Simulation summary

Formula	Case	Method	Remark	Result
In-doped layered hexagonal Al0.83Sc0.17N (2.08% of cation sites, layers held flat)	stress-free, one quasi-random Al39Sc8InN48 cell	r2SCAN	not checked against measurements	energy difference from the wurtzite phase, E − E_wurtzite 168.3 meV per formula unit
cubic diamond (C)	substitutional Nb impurity, charge +1, Nb relaxed off the site	r2SCAN	-	Nb self-force constant along the softest principal axis 32.5 eV/Å²; intermediate principal on-site spring constant k_mid of niobium 68.9 eV/Å²; Nb self-force constant along the stiffest principal axis 68.9 eV/Å²
polar orthorhombic ZrO2 (space group Pca2_1) with 6.25% of the cations replaced by In and 6.25% by Ta	stress-free, one quasi-random Zr28In2Ta2O64 cell	LDA	not checked against measurements	direction-averaged optical permittivity 5.52
perovskite-phase SrTiO3 with Ba occupying 4 of the Sr sites in 8 formula units	one quasi-random cell, stress-free, space group Cc, pseudocubic axes a ≤ b ≤ c, single domain at 0 K and fixed strain	LDA	the same calculation in r2SCAN+rVV10 missed its lab check; functionals disagree over twofold along one direction; the cell is polar, so this may be a frozen ferroelectric's response; omits the quantum motion that keeps real SrTiO3 non-polar	average static dielectric constant 299; static dielectric constant along a 358; static dielectric constant along b 358; c-axis static dielectric constant 181